{"compound": "Pt3Zr5", "space_group": "P6_3/mcm, #193", "system": "Nb at the Zr position (8-fold site), on 1 of 20 sublattice sites", "method": "HSE", "average DOS within approximately ±0.4 eV of the Fermi level [states/eV per atom]": 0.619}
{"compound": "MgYSc4", "space_group": "P4/mmm", "method": "r2SCAN+D3(BJ)+SOC", "average DOS within approximately ±0.2 eV of the Fermi level [states/eV per atom]": 1.544}
{"compound": "Sc2IrAg", "space_group": "P4/mmm", "system": "Ru substituting for Ir, 1 in 8", "method": "r²SCAN", "average DOS within approximately ±0.4 eV of the Fermi level [states/eV per atom]": 0.563}
{"compound": "ordered Mg0.25Cd0.625Hg0.125Te", "space_group": "Cm, #8", "system": "neutral Hg on the Te site (site 1 of 6), supercell of 32 atoms", "method": "HSE", "remark": "doubtful: the k-points may have missed a band edge, or a crossing of bands", "calculated largest spacing between adjacent energy levels near the Fermi level [eV]": 0.320, "calculated highest occupied to lowest unoccupied eigenvalue gap [eV]": 0.320}
{"compound": "SnGe2SeTe2(010) slab", "space_group": "Cm, #8", "system": "6.3 Å thick film", "method": "optB86b-vdW", "remark": "doubtful: the k-mesh, or the interpolation on it, may be too coarse", "calculated electronic band gap [eV]": 0.30}
{"compound": "IrZr10Sb5", "space_group": "C2, #5", "system": "Ta at the Zr position (site 4 of 6), on 1 of 20 sublattice sites", "method": "BEEF-vdW", "substitution energy E_sub [eV]": 1.24}
{"compound": "rock-salt scandium monoselenide", "space_group": "Fm-3m, #225", "system": "Pd at the Sc position, on 1 of 16 sublattice sites", "method": "MS-PBEl", "remark": "doubtful: it includes the strain energy of another functional's geometry", "substitution energy E_sub [eV]": 0.88}
{"compound": "ordered Hf2TiSi1.5Ge0.5", "space_group": "Cm, #8", "method": "GGA-PBEsol", "average volume per atom [Å^3/atom]": 17.2}
{"compound": "NiPtCo4", "space_group": "P6/mmm, #191", "method": "GGA-PBEsol", "transverse sound velocity v_t of the polycrystalline aggregate [km/s]": 2.706, "Debye temperature Θ_D from the average sound velocity [K]": 401.7}
{"compound": "TaCaGe", "space_group": "P4/nmm, #129", "system": "neutral vacant Ta site, 24-atom supercell, referenced to the pure elements", "method": "SevenNet-0 (machine-learned potential)", "energy of formation [eV]": 1.12}
{"compound": "Sc2MgO(11-20) slab", "space_group": "R3m, #160", "system": "6.4 Å thick film", "method": "r2SCAN+D3(BJ)", "work function [eV]": 3.14}
{"compound": "Ni3PdFe5Mn", "space_group": "P4mm, #99", "system": "Al at the Ni position (site 2 of 3), 16.7% Al substitution", "method": "WC", "average DOS within approximately ±0.4 eV of the Fermi level [states/eV per atom]": 0.906, "near-E_F spin polarization [%]": -36.06, "net spin magnetic moment per cell [μB]": 36.55, "largest local spin magnetic moment μ_spin [μB]": 3.012}
{"compound": "CuPd2Pt(010) slab", "space_group": "Cmcm, #63", "system": "7.7 Å thick film", "method": "GGA-PBEsol", "surface energy [J/m²]": 1.93}
{"compound": "PdRhSc2", "space_group": "Immm, #71", "method": "r²SCAN", "Debye temperature Θ_D from the average sound velocity [K]": 290.9}
{"compound": "Ni9MoTi2", "space_group": "P4/mmm, #123", "system": "Fe at the Ni position (site 3 of 4), on 1 of 36 sublattice sites", "method": "r²SCAN", "lattice parameter a [angstrom]": 3.566, "c-axis length [angstrom]": 10.84, "mean dopant-site bond length (CN = 12) [angstrom]": 2.522, "atomic volume change ΔΩ/Ω_0 [%]": -0.130}
{"compound": "MnCaOS", "space_group": "Cmc2_1, #36", "method": "GGA-PBEsol", "remark": "not the ground state", "frequency of the lowest Γ-point optical mode (negative values denote imaginary frequencies) [cm⁻¹]": 76.28}